Within PBEsol ΔSCF on r2SCAN+rVV10 geometries, a surface Cu atom (bonded to 9 Cu, and to Ge of the adsorbate; level with the adsorbate-free surface's top heavy atom) beside intact adsorbed GeH2 on bare (111)-oriented copper surface (coverage 1.14 per nm²) (remark: its lab check passed, but had no case like this; at best metastable, as a reacted form is lower) is found to have a core-level Cu 2p3/2 binding energy (from the Fermi level, calibrated to one measured line) of 932.88 eV and a core-level Cu 2p3/2 binding-energy shift (relative to the substrate's own line) of 0.07 eV.